crystal, space group, case, method, remark, result
gas-phase silylation reaction V(N(CH3)2)4 + SiH4 → V(N(CH3)2)3(SiH3) + HN(CH3)2, -, -, transition-state theory with Eckart tunneling on PBE0-D3(BJ)//ωB97X-D3(BJ), not checked against measurements, decadic logarithm of the reaction rate constant in cm³ per molecule per second at 100 °C in the high-pressure limit -28.5; decadic logarithm of the reaction rate constant in cm³ per molecule per second at 200 °C in the high-pressure limit -25.0; decadic logarithm of the reaction rate constant in cm³ per molecule per second at 300 °C in the high-pressure limit -22.6; decadic logarithm of the reaction rate constant in cm³ per molecule per second at 400 °C in the high-pressure limit -20.9
CH3CH(CH3)OH(ads) on Ru(0001) (1.9 CH3C5H4/nm² preadsorbed), -, 1.59 nm² surface supercell, RPBE//rev-vdW-DF2, the same calculation in rev-vdW-DF2 missed its lab check on clean surfaces, adsorption energy E_ads (negative = bound) 0.20 eV
cubic Mo3Si, Pm-3n, interstitial Ni (Ni_i) diffusion, r2SCAN, -, q_Bader(Ni) at the transition state -1.12 e; transition-state nickel magnetic moment 0 μ_B; defect relaxation volume in the saddle-point configuration 17.7 Å^3; minimum Ni-Si distance at the transition state 1.96 Å; minimum Ni-Mo distance at the transition state 2.16 Å
gas-phase dissociative ionization e⁻ + AsH(NEtMe)2 → As(NEtMe)2⁺ + H + 2 e⁻, -, -, B2GP-PLYP-D3(BJ)//ωB97X-D3(BJ), not checked against measurements, thermochemical threshold E_th(0 K) 8.37 eV
gaseous Si(NEtMe)(OMe)2, -, name: (ethylmethylamido)dimethoxosilicon, binary-encounter-Bethe (BEB) theory on G0W0 levels//ωB97X-D3(BJ), this method missed its lab check, maximum total EI cross section 24.2 Å²
Bi_6 cluster on hydroxylated α-Al2O3(0001) with 15.3 bridging OH groups per nm², -, prior to any reaction with the substrate, r²SCAN+rVV10, this method missed its lab check; the flat form isn't level, energy change on going from the flat-lying to the heaped or upright form -1.58 eV
HfZrO4, Pc, "F on O's site next to Y on Zr's site, polar orthorhombic phase, Hf and Zr in alternate (001) planes, charge +1, spin 1/2, on the O site with 1 Hf and 2 Zr at a mean 2.11 Å, about C1 symmetry, nucleus: O with 2 Hf at 2.09 to 2.13 Å and 1 Zr at 2.19 Å, 2.7 Å from the atom with the most spin", PBEsol on HSE06 geometries, "a lower, rearranged state exists", ¹⁷O isotropic hyperfine coupling constant -5.28 MHz; anisotropic part b of the ¹⁷O hyperfine interaction (A∥ = a_iso + 2b) -11.2 MHz; quadrupolar coupling constant χ of oxygen-17 0.86 MHz; ∫(ρ↑ − ρ↓) dV over the atom's Voronoi cell 0.071 electrons
a single Ni adatom on Rh(110), -, -, r²SCAN+rVV10, this method missed its lab check on metal adatoms; the slab's magnetism may be an artefact, adsorption energy referenced to the isolated gas-phase atom (negative if bound) -4.455 eV
gas-phase metathesis WCl6 + Al(N(CH3)2)3 → W(N(CH3)2)Cl5 + Al(N(CH3)2)2Cl, -, -, ωB97M-V//ωB97X-D3(BJ), not checked against measurements, 298 K enthalpy of the transition structure for elementary step 2 of 2 on the singlet PES relative to infinitely separated reactants -51.0 kJ/mol
the reaction Ni(dmap)2* → Ni(CH3N(CH3)CH2C(CH3)O)(dmap)* + H* on Ni/Si-terminated NiSi(010) (axes b < a < c), -, dmap: 1-dimethylamino-2-propoxide, r²SCAN+rVV10//rev-vdW-DF2, the same calculation in rev-vdW-DF2 missed its lab check; a much lower path may exist, activation energy from the adsorbed reactant 1.49 eV; apparent activation energy relative to the gas-phase reactant -2.52 eV
bare Pt(111) slab, -, "surface Pt atom (bonded to 9 Pt, and to Si of the adsorbate; 0.1 Å above the adsorbate-free surface's top heavy atom; one of 2 alike) beside reacted SiH3(NiPr2) (split into C6H14NSi (on Pt) and 3 × H (on Pt)), coverage 0.94 × 10¹⁴ cm⁻²", r²SCAN ΔSCF on r²SCAN+rVV10 geometries, "its lab check passed, but had no case like this; other products may be lower", "Pt 4f7/2 BE (vs. E_F, one-point calibration to experiment) 71.37 eV; Pt 4f7/2 CLS relative to the substrate component 0.31 eV; Pt 4f7/2 CLS in the initial-state approximation, relative to the substrate peak -0.10 eV; Pt 4f7/2 final-state shift vs. the substrate line 0.41 eV"
amorphous 1:1:4 indium-gallium-zinc oxide, -, "O atom (bonded to 1 In, 1 Ga and 2 Zn; 3.27 Å from the defect) at an O vacancy with one H 3.4 Å away (charge -1; as H on metal; the missing O was bonded to 1 Ga and 2 Zn; the metals nearest to the vacant site are Zn at 1.6 Å, Zn at 1.7 Å, Zn at 2.1 Å, Zn at 2.2 Å and Zn at 3.3 Å)", r2SCAN, "not checked against measurements; a learned potential made the glass; it may ionize in a larger cell; metals trap two of the electrons, and in HSE06 such forms are almost never as stable as charge +1; includes a lasting rearrangement of the glass; without the cell's charged background, about 0.2 eV higher per unit of positive charge; with the core hole its sign may differ", "O 1s BE shift (initial state only) vs. mean O BE of the defect-free film 0.40 eV; O 1s binding energy shift in the initial-state approximation, relative to the same atom without the defect -0.34 eV"
3C-SiC, -, "B substitutional on Si paired with a missing Si atom, 3C polytype, charge -1, spin 1, about Cs symmetry, nucleus: B with 4 C at 1.66 to 1.79 Å, part of the defect, 4.96 Å from the atom with the most spin", r²SCAN on HSE06 geometries, the ground state is unsure; may be spin-contaminated, ∫(ρ↑ − ρ↓) dV over the atom's Voronoi cell 0.011 electrons
adsorbed WCl5 on bare Ta(110), -, "molecular adsorption, coverage 0.81 nm⁻²", rev-vdW-DF2, "the same calculation in r2SCAN+rVV10 missed its lab check; at best metastable, as a reacted form is lower in r2SCAN+rVV10", adsorption energy (negative if bound) -6.95 eV
diffusion of Pd along the coincidence interface between Cu(111) and N-terminated TiN(111), -, "4:3 coincidence cell, rotation angle 30°, TiN strained by -2.4% and -2.4%", RPBE, the same calculation in r2SCAN missed its lab check; an idealized interface, activation energy for migration of the Pd–vacancy pair on Cu sites along [-101] 0.77 eV; activation energy for migration of the Pd–vacancy pair on Cu sites along [1-21] 0.77 eV
otherwise clean Ge(001)-2×1, -, "reaction SiH2Cl* → SiHCl* + H* (decomposition of an adsorbed fragment; the group's H moves to a surface Ge atom that is three or more bonds from its site, and its Si atom bonds to a surface Ge atom that is two bonds from its site) at the two atoms of one dimer (Ge-SiH2Cl and Ge-Cl), 2.56 nm² cell", rev-vdW-DF2//r²SCAN+rVV10, "not checked against measurements; a state with two lone dangling bonds may have a lower, spin-polarized form; other bonds change too; the reference surface relaxed to a lower form", energy of reaction 0.66 eV
H2O* on Si-terminated NiSi2(111) precovered with 15.6 Si*/nm², -, 1.15 nm² surface supercell, rev-vdW-DF2, this method missed its lab check on clean surfaces; it binds differently on the clean surface, ΔE_ads relative to the clean surface (positive = weaker adsorption) 0.08 eV
"GaAlAs2:Mg (P-4m2, 12.5% of Al sites, [Mg] = 1.4×10²¹ cm⁻³)", -, "chemically ordered alloy, periodic neutral impurities, r2SCAN lattice of the undoped host", r2SCAN, not checked against measurements, spin-orbit correction to the Fermi level's depth below the valence band maximum of the undoped host with rigid bands at the same hole density 0.094 eV
amorphous Ga-Zn oxide (Ga:Zn = 2:1), -, "Zn atom (bonded to 3 O; to 4 O without the defect; 1.66 Å from the defect) at an O vacancy (charge 0; the missing O was bonded to 2 Ga and 1 Zn; nearest metals Ga at 1.4 Å, Zn at 1.7 Å, Ga at 1.8 Å, Zn at 3.3 Å and Ga at 3.5 Å)", LAK on r²SCAN geometries, such values missed their lab check; a learned potential made the glass, nuclear quadrupole coupling constant C_Q of ⁶⁷Zn 14.6 MHz
amorphous 3:2:1 indium-gallium-zinc oxide, -, "O atom (bonded to 4 In; 2.39 Å from the defect) at an O vacancy (charge +2; the missing O was bonded to 3 In; nearest metals In at 2.0 Å, In at 2.3 Å, In at 2.4 Å, Ga at 3.1 Å and Ga at 3.4 Å)", r2SCAN, "not checked against measurements; a learned potential made the glass; without the cell's charged background, about 0.2 eV higher per unit of positive charge; with the core hole its sign may differ", "O 1s BE shift (initial state only) vs. mean O BE of the defect-free film 0.51 eV; O 1s binding energy shift in the initial-state approximation, relative to the same atom without the defect 0.36 eV"
bcc Mo Σ3 (111)[1-10] symmetric tilt grain boundary containing Au solute, -, "substitutional at the most compressed Mo site, one solute per 0.69 nm²", r2SCAN, this method missed its lab check, E_seg relative to a substitutional site in bulk Mo (negative if bound) -1.04 eV
monoclinic HfO2(-111) with hydroxyl coverages of 2.3 OH/nm² (terminal) and 2.3 OH/nm² (bridging), -, "reaction CoCp(CO)2 → Co(C5H5)(CO)* + CO (neutral ligand's displacement), surface cell area 1.31 nm²", HSE06-D3(BJ)//r²SCAN+rVV10, not checked against measurements; a spin crossing wasn't calculated; its electronic state is in doubt; the barrier may be largely the molecule's release from another site, E_a from the adsorbed state 1.29 eV; ΔE‡ measured from the infinitely separated reactants 0.23 eV; reverse activation barrier measured from the adsorbed final state 0.26 eV
reaction dmap* → CH3CHCH2N(CH3)CH3* + O* on Al/Cu-terminated θ-CuAl2(101), -, dmap: 1-dimethylamino-2-propoxide, r²SCAN+rVV10//rev-vdW-DF2, "the same calculation in rev-vdW-DF2 missed its lab check; the barrier may be too low, as DFT didn't follow the whole path", activation energy from the adsorbed reactant 0.94 eV
P-for-Ti substitutional defect at the coincidence heterointerface between C54 TiSi2(001) and bcc Ta(110), -, "most stable site, one solute atom per 1.18 nm², matched at 6:15 surface cells, rotated by 10.7°, Ta strained by 1.6% and 0.2%, with a the shortest axis and c the longest", r2SCAN, "an idealized interface, with no sites tried inside the Ta", minimum P-Si distance from the solute 2.35 Å; minimum P-Ta distance from the solute 2.40 Å; minimum P-Ti distance from the solute 2.69 Å; Bader charge of the phosphorus solute -1.25 e; Voronoi volume V_V of solute P 15.5 Å^3
gas-phase ligand exchange TiCpCl3 + Zn(C2H5)2 → Ti(C2H5)CpCl2 + Zn(C2H5)Cl, -, -, ωB97X-D3(BJ), -, entropy change of the reaction at 298 K and 1 bar -20.6 J/(mol K); ΔZPE_rxn 1.1 kJ/mol
bare (10-10) face of GaN, -, "surface Ga atom (bonded to 3 N, and to Cl of the adsorbate; 0.1 Å below the adsorbate-free surface's top heavy atom; one of 2 alike) beside intact adsorbed TiCl4, coverage 1.01 × 10¹⁴ cm⁻²", PBEsol ΔSCF on r²SCAN+rVV10 geometries, "its lab check passed, but had no case like this; partly dissociated, with a bond stretched by over 18%", Ga 2p3/2 CLS relative to the substrate component 0.90 eV
attack of HF in water that breaks the Si-Si bond of Si(OH)3-Si(SiH3)2GeH3 (a model cluster for SiGe), -, "3 additional explicit H₂O, etchant at 1 mol L⁻¹, associative reaction path", LC-ωPBE-D3(BJ)/SMD//B3LYP-D4, this method missed its lab check; the change with temperature is unreliable, lg(k/s⁻¹) per bond from Eyring theory at 80 °C and c(etchant) = 1 mol/L 1.0
NH-terminated TiN(111) (1 ML of NH on the sites of the next N layer), -, "Cl atom (in BCl2; bonded to B; accepting 2 H bonds from N; one of 2 alike) of the adsorbed product of the step N-H* + BCl3 → N-BCl2* + HCl, coverage 1.08 × 10¹⁴ cm⁻²", r²SCAN ΔSCF on r²SCAN+rVV10 geometries, not checked against measurements; an idealized termination; the product may have lower forms, "Cl 2p3/2 BE shift, initial-state part (adsorbate-free surface WF added, reference: Cl bonded to B in gas-phase BCl3) -2.04 eV"
the aqueous cleavage of the Si-Cl bond of Si(SiH3)3-Cl (a cluster model of silicon after a halogen's etch) by water, -, "4 further explicit waters, in pure water, associative path", PBE0-D3(BJ)/SMD//B3LYP-D4, this method missed its lab check; the change with temperature is unreliable, log10 of the reaction rate per bond in 1/s from the Eyring equation for pure water at 80 °C 6.5; log10 of the reaction rate per bond in 1/s from the Eyring equation for pure water at 160 °C 6.1
amorphous 1:4:1 indium-gallium-zinc oxide, -, "Ga atom (bonded to 5 O; 3.73 Å from the defect) at an O vacancy holding one H (charge -1; as H on metal; the missing O was bonded to 1 In, 1 Ga and 1 Zn; nearest metals Ga at 1.7 Å, In at 2.0 Å, Zn at 2.2 Å, Ga at 3.2 Å and Ga at 3.7 Å)", r2SCAN, "not checked against measurements; a learned potential made the glass; metals trap two of the electrons, and in HSE06 such forms are almost never as stable as charge +1; without the cell's charged background, about 0.2 eV higher per unit of positive charge; with the core hole its sign may differ", "Ga 1s BE shift (initial state only) vs. mean Ga BE of the defect-free film 0.00 eV; Ga 1s binding energy shift in the initial-state approximation, relative to the same atom without the defect 0.17 eV"
gaseous Ni(OH)(dmamp), -, name: (1-dimethylamino-2-methyl-2-propoxo)(hydroxo)nickel, PBE0-D3(BJ)//ωB97X-D3(BJ), not checked against measurements, ionization energy without geometry relaxation 8.27 eV; adiabatic ionization potential 7.82 eV; vertical first electron affinity 0.13 eV; EA_adiab 0.48 eV; anion VDE 0.96 eV
the gas-phase protolysis SiF(OCH3)3 + CH3OH → Si(OCH3)4 + HF, -, -, ωB97M-V//ωB97X-D3(BJ), -, enthalpy of reaction at 298 K 36.0 kJ/mol; free enthalpy of reaction Δ_rG at 100 °C and 1 bar 46.1 kJ/mol; free enthalpy of reaction Δ_rG at 200 °C and 1 bar 49.1 kJ/mol; free enthalpy of reaction Δ_rG at 300 °C and 1 bar 52.0 kJ/mol; free enthalpy of reaction Δ_rG at 400 °C and 1 bar 55.0 kJ/mol